Compound, Theory, Remark, Upper limit to log10 of the reaction efficiency k/k_coll at 100 °C (high-pressure limit), Upper limit to log10 of the reaction efficiency k/k_coll at 200 °C (high-pressure limit), Upper limit to log10 of the reaction efficiency k/k_coll at 300 °C (high-pressure limit), Upper limit to log10 of the reaction efficiency k/k_coll at 400 °C (high-pressure limit)
protonolysis reaction Mo(NH₂)₂Cl₂(g) + NH₃(g) → Mo(NH₂)₃Cl(g) + HCl(g), collision-limit rate theory on ωB97M-V//ωB97X-D3(BJ), "this method missed its lab check on rates; no saddle was found, and the real rate may be far lower; the pair may be trapped as a complex", -10.4, -8.2, -6.8, -5.8
gas-phase ligand-exchange reaction ScHBr₂ + AlH₃ → ScH₂Br + AlH₂Br, collision-limit rate theory on ωB97M-V//ωB97X-D3(BJ), "not checked against measurements; no saddle was found, and the real rate may be far lower; the pair may be trapped as a complex", -8.1, -6.2, -5.0, -4.1
protonolysis reaction Al(NH₂)₂F(g) + NH₃(g) → Al(NH₂)₃(g) + HF(g), collision-limit rate theory on ωB97M-V//ωB97X-D3(BJ), "this method missed its lab check on rates; no saddle was found, and the real rate may be far lower", -14.7, -11.6, -9.6, -8.2